First-principles data

H at an interstitial site in the Σ3(111)[1$\bar{1}$0] symmetric tilt grain boundary of bcc Mo, GB coverage of one H atom per 0.17 nm², uniaxial strain along the GB normal at 0 K with no lateral strain, 30-site bicrystal supercell, shortest dimension 4.5 Å, 14 Å between GBs, zero strain at the solute-free bicrystal length, positive in tension by r2SCAN => normal stress at 16.5% strain 32.8 GPa